According to DFT-PBE, rhombohedral perovskite potassium niobate (-2.4% [11$\bar{2}$0] uniaxial strain, lateral dimensions fixed) has a mean distance to the nearest neighbour of 2.068 Å, a shortest distance from O to its first shell of neighbours of 1.881 Å and a longest distance from O to its first shell of neighbours of 1.907 Å.
At the DFT-r2SCAN level, ZrAl$_{5}$C$_{6}$ [C2/m] ([010], [001] shear strain component = +3%) shows a mean distance to the nearest neighbour of 2.122 Å, a shortest distance from C to its first shell of neighbours of 2.084 Å and a longest distance from C to its first shell of neighbours of 2.248 Å.
According to DFT-PBE, VNbO$_{4}$ [Cmmm] (+2% biaxial strain parallel to (100), zero out-of-plane strain) has a mean distance to the nearest neighbour of 2.016 Å, a shortest distance from V to its first shell of neighbours of 2.009 Å and a longest distance from V to its first shell of neighbours of 2.100 Å.
According to DFT-PBE, KHg$_{2}$ [Imma] (+2.4% [100] uniaxial strain, lateral dimensions fixed) has a mean distance to the nearest neighbour of 3.351 Å, a shortest distance from Hg to its first shell of neighbours of 3.185 Å and a longest distance from Hg to its first shell of neighbours of 3.262 Å.
According to DFT-PBEsol, Co$_{3}$InPbS$_{2}$ [R$\bar{3}$m] (-4.5% biaxial strain parallel to (0001), zero out-of-plane strain) has a mean distance to the nearest neighbour of 2.259 Å, a shortest distance from Co to its first shell of neighbours of 2.121 Å and a longest distance from Co to its first shell of neighbours of 2.121 Å.
At the DFT-PBE level, CuZr [Cm] (+2% biaxial strain parallel to (100), zero out-of-plane strain) shows a mean distance to the nearest neighbour of 2.698 Å, a shortest distance from Zr to its first shell of neighbours of 2.770 Å and a longest distance from Zr to its first shell of neighbours of 3.441 Å.
At the DFT-PBE level, a nanosheet of HfZrSe$_{2}$Te$_{2}$ (uniaxially strained by +2% along a shortest lattice vector, transverse dimensions unchanged) shows a mean distance to the nearest neighbour of 2.769 Å, a height between the outermost atoms of 3.700 Å, a shortest distance from Te to its first shell of neighbours of 2.901 Å and a longest distance from Te to its first shell of neighbours of 2.918 Å.
According to DFT-PBEsol, Ni2In3 [P-3m1] (on the lattice of Pd2In3) has a mean distance to the nearest neighbour of 2.698 Å and a mean distance from the Ni site to its 11 nearest neighbours of 2.846 Å.